We ran r2SCAN on a free-standing (10$\bar{1}$0) nanofilm (thickness 1.91 nm) of Re (P6$_3$/mmc, hexagonal) (16 atomic layers, both faces Re-terminated and cut 0.80 Å above the next layer, 300 K, current along [1-210], by projection on atomic spheres) and found that its layer-resolved ballistic conductance fraction (layer 7 from the top) is 6.0 % and its layer-resolved ballistic conductance fraction (layer 8 from the top) is 5.6 %.